1. Si2N2O (Cmc21), +2.4% shear strain between [100] and [010]: LAK CBM effective mass 0.48 m₀
2. Pd2Pt4Ge3 (Amm2), +2% uniaxial strain along [010], other dimensions held: optB86b-vdW D(E) averaged from about 0.2 eV below to about 0.2 eV above EF 0.241 states/eV per atom
3. LaTlSe2 (R-3m): DFT (r2SCAN) single-crystal elastic constant C13 26.31 GPa, single-crystal elastic constant C33 55.17 GPa, single-crystal elastic constant C44 22.86 GPa, Poisson's ratio from the Hill-averaged bulk and shear moduli 0.273, longitudinal sound velocity vl (polycrystalline) 3.198 km s⁻¹, polycrystalline transverse sound velocity 1.788 km s⁻¹
4. CaBiSe2Br (C2/m): hybrid DFT (HSE06) calculated E_gap 2.3 eV